First-principles data

Formula  Space group  System  Functional  Remark  Result
α-Al2O3  R-3c  C on O's site next to a vacancy of O, charge -1, C1 symmetry, local vibrational mode: the highest of 2  RPBE at r²SCAN's lattice  its lab check passed, but had no case like this  harmonic vibrational frequency 1051 cm-1
antiparallel bilayer of GaSe-type AlS on PtS2 with its upper layer shifted 5/6 of the cell's long diagonal from AbC CbbC stacking  -  sites lettered from the bottom, anions in capitals, strained to a common lattice, AbC AccA is at 1/3  r²SCAN+rVV10  not checked against measurements  energy relative to AbC AccA stacking 45.44 meV per unit cell; spacing of the atomic planes bounding the van der Waals gap 3.492 Å; ΔV (top vacuum − bottom vacuum) 98.6 mV